PBE predicts that monoclinic Nb1 O10 Ta3 (space group Pm, monoclinic) (+3% shear strain between [100] and [001]) has a calculated E$_{g}$^dir of 2.789 eV. GW (G0W0 from PBE) predicts that rhombohedral Al2 O3 (space group R3m, rhombohedral) (+2.4% uniaxial strain along [0001], other dimensions held) has a calculated E$_{g}$^dir of 6.188 eV. In experiments on unstrained Al2 O3 (sapphire, R-3c), the band gap is 8.86 eV (perpendicular orientation).